Computed values

Task: estimate the RPBE//r²SCAN+rVV10 result for the ligand transfer F* + AlCl(CH3)2 → CH3* + AlFCl(CH3), which hands CH3 to a top Hf atom (originally bonded to 5 F and 3 O; already with 2 CH3 in place of as many F) on fluorinated monoclinic HfO2(-111), with 18.3 F per nm² (1.31 nm² cell) (remark: not checked against measurements; the starting surface has a lower form; the surface is metastable, as it has a lower form).
Answer: adsorption energy before reaction (negative if bound) 0.06 eV

Task: estimate the r²SCAN+rVV10 result for the Co_4 cluster on a 1T-HfS2 monolayer (most stable configuration found, no reaction with the surface) (remark: this method missed its lab check; rests on an intact structure that is metastable against reacting with the surface; the flat form isn't level).
Answer: energy to detach one atom as an isolated adatom 0.16 eV and energy to split into adsorbed clusters of 2 and 2 atoms 0.58 eV

Task: estimate the ωB97X-D3(BJ) result for the post-reaction complex of the ligand exchange In(CH3)3 + SiCl4 → In(CH3)2Cl + SiCl3CH3 in the gas phase (singlet spin state).
Answer: entropy at 298 K and 1 bar relative to the separated reactants -155.4 J/(mol K), In-Cl distance (additional bond between the two reactants) 2.88 Å, In-Cl Mayer bond order (additional bond between the two reactants) 0.20 and total Hirshfeld charge on the first reactant's atoms 0.19 e

Task: estimate the r²SCAN-D4//ωB97X-D3(BJ) result for gaseous ZrOCl (name: chlorooxozirconium) (remark: not checked against measurements).
Answer: vertical ionization energy 7.27 eV, adiabatic ionization energy 7.21 eV, vertical electron affinity 1.38 eV, adiabatic electron affinity 1.46 eV and anion vertical detachment energy 1.50 eV

Task: estimate the r²SCAN+rVV10 result for the band of the rock of CH3 bonded to Si (mixed with the motion of the slab's own bonds; the higher in wavenumber of 2 such; 11 modes per cell) on amorphous SiO2 with 4.1 Si-CH3 per nm² (1.5 nm² cell) (remark: such values missed their lab check in r2SCAN+rVV10; one small patch, and a learned potential made the glass; less sure, as it couples to atoms that were held).
Answer: harmonic wavenumber (intensity-weighted mean) 816 cm-1 and harmonic wavenumber with D in place of H 709 cm-1

Q: What does ωB97M-V//ωB97X-D3(BJ) give for the gas-phase electron-impact dissociative ionization MoF2Cl + e⁻ → Cl⁺ + MoF2 + 2e⁻ (remark: not checked against measurements)?
A: The thermochemical threshold energy at 0 K is 17.15 eV.

Task: estimate the optB88-vdW//rev-vdW-DF2 result for the reaction Al(CH3CH(CH2)CH3)2(hfac)* → Al(CH3CH(CH2)CH3)(hfac)* + CH3CH(CH2)CH3* on Al-terminated θ-CuAl2(001) (hfac: hexafluoroacetylacetonate) (remark: the same calculation in rev-vdW-DF2 missed its lab check; further bonds break past the saddle).
Answer: activation barrier from the adsorbed reactant 0.55 eV and energy of the transition state relative to the gas-phase reactant -2.44 eV

Q: What does RPBE give for oxygen displaced off-center from the vanadium lattice site in VSi2 (P6222, hexagonal) (remark: not checked against measurements)?
A: The formation energy relative to that of O's most stable site (extreme V-rich limit, where a native defect costs no energy) is 2.05 eV, the formation energy relative to that of O's most stable site (extreme Si-rich limit, where a native defect costs no energy) is 0.00 eV and the formation energy relative to that of O's most stable site (chemical potentials midway between their two extremes) is 0.00 eV.

Q: What does LAK on r²SCAN geometries give for a Ga atom (bonded to 5 O at 1.84 to 1.97 Å) in amorphous Ga2O3 (defect-free, quenched sample 1) (remark: such values missed their lab check; a learned potential made the glass)?
A: The quadrupole coupling C_Q of ⁷¹Ga is 18.8 MHz.

Task: estimate the rev-vdW-DF2 result for CH2CHCHC adsorbed on Ir(211).
Answer: net Bader charge on the adsorbate -0.39 e, work function change on adsorption (one adsorbate per 1.09 nm²) -0.67 eV and highest harmonic wavenumber of the adsorbate 3068 cm-1

Q: What does optB88-vdW//r²SCAN+rVV10 give for the reaction O-H* + RuCp2 → O-Ru(C5H5)* + CpH (RuCp2 = bis(cyclopentadienyl)ruthenium) on amorphous Ta2O5 with 4.7×10¹⁴ OH/cm² (surface cell area 1.27 nm²) (remark: r2SCAN+rVV10 missed its lab check on barriers; one patch of a glass that a learned potential made; the slab has a lower form)?
A: The activation barrier (from the adsorbed state) is 1.22 eV and the transition-state energy (relative to the separated reactants) is 0.01 eV.

Task: estimate the rev-vdW-DF2 on r²SCAN+rVV10 geometries result for one tantalum atom on an unsupported 1T-phase PtS2 monolayer with one sulfur vacancy on the upper side (remark: the same calculation in r2SCAN+rVV10 missed its lab check; a lower state that displaces an atom of the sheet isn't counted; a site away from the opening is lower).
Answer: binding energy (at its deepest site, against the free atom, positive if bound) 7.94 eV

Task: estimate the HSE06 on r²SCAN geometries result for an In atom (bonded to 5 O; to 6 O without the defect; 2.14 Å from the defect) at an O vacancy (charge 0; the missing O was bonded to 3 In; nearest metals In at 1.9 Å, In at 2.0 Å, In at 2.1 Å, Zn at 2.9 Å and Ga at 3.4 Å) in amorphous InGaZnO4 (cooled at 3 K/ps) (remark: such values missed their lab check, which had only other elements; a learned potential made the glass).
Answer: quadrupole coupling C_Q of ¹¹⁵In -221 MHz

Task: estimate the transition-state theory on rev-vdW-DF2//r²SCAN+rVV10 result for the reaction MoO2Cl2 → MoO2Cl* + Cl* at a full inhibitor layer of bis(dimethylamino)dimethylsilane (bound by SiMe2(NMe2)2 → SiC4H12N* + C2H6N*; 1.1 per nm²) on bare TiN(100) (1.78 nm² cell, gas at 10 Pa) (remark: not checked against measurements; from a constrained structure, not a true saddle; with estimated vibrations).
Answer: Arrhenius activation energy of the reaction from the adsorbed state (400 °C) 0.49 eV, log10 of the rate constant of the reaction from the adsorbed state in s⁻¹ (400 °C) 9.6, log10 of the reverse rate constant in s⁻¹ (400 °C) 9.2 and log10 of the forward rate per site in s⁻¹, ignoring the reverse reaction (400 °C) 4.2

Q: What does LAK + Landauer transport give for the (21-31) twin boundary in hcp ruthenium containing hydrogen impurities (interstitial, 1.07 solute atoms/nm²) (remark: the same calculation in r2SCAN missed its lab check on pure metals' clean boundaries; may not be converged)?
A: The specific resistance added to the clean boundary's is 0.001 fΩ m², the specific resistance is 0.780 fΩ m², the mean electron reflection probability is 54.2 % and the Landauer conductance per area is 0.6956 ×10¹⁵ S/m².

Q: What does DFT (r2SCAN) give for interstitial F next to interstitial F in 4H-SiC (P63mc) (4H polytype, charge 0, C1 symmetry, atom: the defect's F nearest to Si, with 3 Si and 1 F as neighbours)?
A: The on-site force constant (stiffest axis, with all other atoms held) is 19.2 eV/Å², the on-site force constant (middle axis, with all other atoms held) is 13.7 eV/Å² and the on-site force constant (softest axis, with all other atoms held) is 11.0 eV/Å².